Within r2SCAN+rVV10, non-crystalline Si–B–O (19.5 at.% Si, 16.6 at.% B and 63.9 at.% O) (remark: a learned potential made the glass) is found to have a harmonic vibrational heat capacity per unit mass at 100 K of 0.294 kJ/(kg K), a harmonic vibrational heat capacity per unit mass at 150 K of 0.443 kJ/(kg K), a harmonic vibrational heat capacity per unit mass at 200 K of 0.573 kJ/(kg K), a harmonic vibrational heat capacity per unit mass at 250 K of 0.687 kJ/(kg K), a harmonic vibrational heat capacity per unit mass at 300 K of 0.786 kJ/(kg K) and a harmonic vibrational heat capacity per unit mass at 400 K of 0.944 kJ/(kg K).
Within HSE06, the Pt_i defect in non-crystalline Al2O3 (remark: this method missed its lab check; a learned potential made the glass) is found to have a σ of the vertical level E − EV over sites, q = +3 → +2 of 0.66 eV, a σ of the vertical level E − EV over sites, q = +2 → +1 of 0.24 eV, a σ of the vertical level E − EV over sites, q = +1 → +2 of 0.37 eV, a σ of the vertical level E − EV over sites, q = +1 → 0 of 0.33 eV, a σ of the vertical level E − EV over sites, q = 0 → +1 of 0.38 eV and a σ of the vertical level E − EV over sites, q = -1 → 0 of 0.36 eV.
non-crystalline Zr–Al–O (30.5 at.% Zr, 3.4 at.% Al and 66.1 at.% O) was studied in r2SCAN+rVV10 (remark: a learned potential made the glass), where its harmonic vibrational heat capacity per unit mass at 100 K equals 0.178 kJ/(kg K), its harmonic vibrational heat capacity per unit mass at 150 K equals 0.284 kJ/(kg K), its harmonic vibrational heat capacity per unit mass at 200 K equals 0.368 kJ/(kg K), its harmonic vibrational heat capacity per unit mass at 250 K equals 0.430 kJ/(kg K), its harmonic vibrational heat capacity per unit mass at 300 K equals 0.475 kJ/(kg K) and its harmonic vibrational heat capacity per unit mass at 400 K equals 0.532 kJ/(kg K).
non-crystalline MoWB (atomic ratio Mo:W:B = 41:19:40) was studied in r2SCAN (remark: a learned potential made the glass), where its harmonic vibrational heat capacity per unit mass at 100 K equals 0.126 kJ/(kg K), its harmonic vibrational heat capacity per unit mass at 150 K equals 0.175 kJ/(kg K), its harmonic vibrational heat capacity per unit mass at 200 K equals 0.209 kJ/(kg K), its harmonic vibrational heat capacity per unit mass at 250 K equals 0.234 kJ/(kg K), its harmonic vibrational heat capacity per unit mass at 300 K equals 0.252 kJ/(kg K) and its harmonic vibrational heat capacity per unit mass at 400 K equals 0.275 kJ/(kg K).
Within r2SCAN+rVV10, amorphous As30Sb24Te26Se20 (remark: a learned potential made the glass; this method failed its lab check; its conductivities tend to be low) is found to have an AF thermal conductivity at 100 K of 0.142 W/m·K, an AF thermal conductivity at 150 K of 0.148 W/m·K, an AF thermal conductivity at 200 K of 0.151 W/m·K, an AF thermal conductivity at 250 K of 0.152 W/m·K, an AF thermal conductivity at 400 K of 0.153 W/m·K and an AF thermal conductivity at 500 K of 0.154 W/m·K.
amorphous Ti69Bi31 oxide was studied in r2SCAN+rVV10 (remark: a learned potential made the glass), where its mean Z*_Bi equals 4.57 e, its mean Z*_O equals -2.71 e and its mean Z*_Ti equals 5.18 e.
Within HSE06, interstitial Cl in amorphous In2O3 (remark: this method failed its lab check; a learned potential made the glass) is found to have a site-to-site standard deviation of the ε(+1/0) transition level relative to the valence band maximum of 0.51 eV, a site-to-site standard deviation of the ε(0/-1) transition level relative to the valence band maximum of 0.28 eV and a site-to-site standard deviation of the ε(+1/-1) transition level relative to the valence band maximum of 0.37 eV.
non-crystalline Hf–Y–La–O–N (28.4 at.% Hf, 6.7 at.% Y, 2.2 at.% La, 47.6 at.% O and 15 at.% N) was studied in r2SCAN+rVV10 (remark: a learned potential made the glass), where its Cahill–Pohl κ_min at 300 K equals 0.86 W/m·K, its high-T Cahill-Watson-Pohl minimum thermal conductivity equals 0.94 W/m·K, its longitudinal wave velocity equals 4.67 km/s and its shear-wave velocity VS equals 2.45 km/s.